Simulation summary

crystal, case, method, remark, result
gaseous SbI, name: antimony monoiodide, ωB97X-D3(BJ), -, Hirshfeld partial charge on antimony 0.11 e; Hirshfeld partial charge on iodine -0.11 e; integrated spin density on the Sb atom (Hirshfeld partitioning) 1.79; integrated spin density on the I atom (Hirshfeld partitioning) 0.21
single Ti atom on free-standing monolayer 1H-WS2 with a single W vacancy, adatom at its binding site, r²SCAN+rVV10, the spin state depends on the k-mesh, Hirshfeld magnetic moment of Ti 0.31 μ_B; total magnetic moment 2 μ_B